Computed values

[PET-OMat-S (machine-learned potential)] MoZrS4 in P-3m1, neutral S(i) defect, 48-atom supercell, referenced to the pure elements (remark: doubtful: it includes the strain energy of another functional's geometry): formation energy = 1.54 eV